DFT results

r²SCAN run on GaAl₂P₃ [P3m1, trigonal], -0.8% strain applied along the [0001] axis finished: a = 3.871 Å, c = 9.388 Å, density = 2.953 g cm⁻³, mean nearest-neighbour (NN) spacing = 2.357 Å, shortest bond length from P to its first coordination sphere = 2.354 Å, longest P bond length in the first coordination shell = 2.366 Å
MACE-MPA-0 (machine-learned potential) run on ScAl₂ [P6/mmm, hexagonal] finished: formation enthalpy = -0.5 eV per atom [expt.: ScAl2 (Fd-3m): formation enthalpy -141.6 kJ/mol (reaction calorimetry)]
MACE-MPA-0 (machine-learned potential) run on Hf₂Co₆B [Fm-3m, cubic] finished: formation enthalpy = -0.4 eV per atom
PBEsol run on Ti₂V₂C₃ [R-3m, rhombohedral] finished: formation enthalpy = -0.6 eV per atom
PET-MAD-S 1.6+D3(BJ) (machine-learned potential) run on Rb₂LiBiF₆ [Fm-3m, cubic] finished: formation enthalpy = -2.9 eV per atom
r²SCAN run on BeZn₂Se₂Te [P3m1, trigonal] finished: volume per atom = 23 Å³ per atom
rSCAN run on ordered Ta₂.₅Nb₂.₅Mn [Pmmm, orthorhombic] (remark: doubtful: it includes the strain energy of another functional's geometry) finished: formation enthalpy = 0.1 eV per atom
MACE-MPA-0 (machine-learned potential) run on Nb₂Ir₃Zn [P4/mmm, tetragonal] (remark: without LO-TO splitting) finished: top zone-centre optical mode = 206 cm^-1
PBEsol run on Ag₇Ni₂ [Fmmm, orthorhombic] finished: density of states N(E) averaged over approximately EF ± 0.2 eV = 0.509 states/eV per atom, energy relative to the I4/mmm phase = 16.56 meV atom⁻¹
r²SCAN run on LaZn4Ga2 [Cmmm], at 5 GPa finished: Debye temperature (elastic) = 334.2 K
HISS run on HfNbS₄ [P-3m1, trigonal], +0.8% strain applied along the [1-100] axis finished: calculated band gap = 0.0 eV
HSE06+D3 run on N [Cmcm, orthorhombic], P = 1.5 GPa finished: a = 4.417 Å, unit-cell parameter b = 5.727 Å, c = 5.480 Å, density = 1.342 g cm⁻³, mean nearest-neighbour (NN) spacing = 1.102 Å, shortest bond length from N to its first coordination sphere = 1.102 Å [expt.: N (solid) at ambient pressure: density 1.03 g/cm³ (frozen solid)]